## ordered W0.625Mo0.375 (space group #12)
DFT (PBEsol) results
average DOS within approximately ±0.4 eV of the Fermi level: 0.531 states/eV per atom

## ordered AlAs0.5Sb0.5 (space group #156)
DFT (PBE) results
length of lattice vector a: 4.214 Å
length of lattice vector c: 6.948 Å
mass density: 3.894 g/cc
average nearest-neighbor distance ⟨dNN⟩: 2.543 Å
average distance between As and its 4 nearest neighbours: 2.535 Å

## MoSeTe (space group Pm)
DFT-LDA results
average DOS within approximately ±0.4 eV of the Fermi level: 0.356 states/eV per atom

## 211 MAX phase Nb2AlC
DFT (PBEsol) results
average DOS within approximately ±0.2 eV of the Fermi level: 0.398 states/eV per atom

## α-MoO3 (space group Pnma), sheet, 2 layers
rev-vdW-DF2 results
cleavage energy: 0.28 J/m²

## alpha-tungsten silicide(110) slab, 11.3 Å film
DFT-LDA results
average DOS within approximately ±0.2 eV of the Fermi level: 0.453 states/eV per atom

## L12 Ag3Au
PW91 results
average DOS within approximately ±0.4 eV of the Fermi level: 0.276 states/eV per atom
G_Hill: 27.55 GPa
aggregate Young's modulus Y (VRH): 75.59 GPa
mixing energy relative to Ag and Au in the Fm-3m structure: -43.70 meV per atom

## NbMoN2(11-20) slab (space group #194), 4.3 Å film
MACE-MPA-0 (machine-learned potential) results
specific surface energy: 2.24 J/m²

## InGa3Al2N6 (space group Cm), O substituting for N (next to 3 Al and 1 Ga), 1 in 18
r²SCAN+D4 results
calculated largest gap near EF: 2.015 eV
calculated HOMO-LUMO energy gap ΔEHL: 0.000 eV

## CuSnO2 (space group P4mm), sheet, 3 layers
PBE+D3(BJ) results
average nearest-neighbor distance ⟨dNN⟩: 2.024 Å
thickness d from the bottommost to the topmost atom: 10.24 Å
average layer spacing d_avg: 4.343 Å

## thortveitite-type magnesium diarsenate(110) slab (space group #12), 15.5 Å film
HSE06 hybrid DFT results
valence band maximum below the vacuum level: 8.92 eV

## half-Heusler NiZnSb
DFT (PBEsol) results
average DOS within approximately ±0.2 eV of the Fermi level: 0.371 states/eV per atom
average Fermi velocity: 8.587 10⁵ m/s